Formula; Symmetry; Case; measured; Theory; Remark; Result
La6Al2O; Fm-3m, No. 225; -; -; HSE06; -; "density of states within about 0.2 eV of the Fermi level 0.667 states/eV per atom; shear modulus (Hill average) 27.35 GPa; Young's modulus (Hill average) 68.19 GPa; elastic constant C11 83.81 GPa; elastic constant C12 25.37 GPa; elastic constant C44 26.17 GPa"
Ni3CuSi2; P6/mmm, No. 191; -; -; LDA; -; density of states within about 0.2 eV of the Fermi level 0.468 states/eV per atom
ZnHfO3; R3c, No. 161; -; -; MACE-MPA-0 (machine-learned potential); doubtful; volume 12.1 Å³/atom
cubic Tl2SiF6; -; -; -; HSE06; -; volume 17.8 Å³/atom
Ga2O3; Pbcn; -1% uniaxial strain along [001]; unstrained Ga2O3 (C2/m): band gap 4.9 eV (direct); DD-r2SCANH; -; calculated band gap 5.47 eV
Hf3ZrO8; P1; -; -; r2SCAN+D3(BJ)-ATM; -; "mean electronic relative permittivity 4.787; long-wavelength refractive index (mean over directions) 2.188"
Ti2PtPdGa2; P-6m2, No. 187; at a pressure of 8 GPa; -; r2SCAN-L; -; calculated band gap 0.00 eV
GaAl6P7; I-4m2, No. 119; -; -; r2SCAN; -; "density 2.592 g/cm³; mean distance to the nearest neighbour 2.371 Å; lattice constant a 3.874 Å; lattice constant c 38.29 Å; mean distance from the P site to its 4 nearest neighbours 2.371 Å"
MgCuP; P4/nmm, No. 129; -; -; OFR2; -; volume 14.8 Å³/atom
PbSi3C3Sn; Pm, No. 6; -; -; PBEsol; -; lowest optical phonon at the zone centre (negative if imaginary) 66.95 cm⁻¹
HgPb3Se3Te; R3m, No. 160; at a pressure of 8 GPa; -; r2SCAN; -; "density 10.02 g/cm³; mean distance to the nearest neighbour 2.814 Å; shortest distance from Pb to its first shell of neighbours 2.997 Å; longest distance from Pb to its first shell of neighbours 3.210 Å; change in volume -24.06 %"
PdSi; Cmcm, No. 63; -; PdSi (Pnma): formation enthalpy -57.8 kJ/mol; HSE06; doubtful: it includes the strain energy of another functional's geometry; formation energy -0.47 eV/atom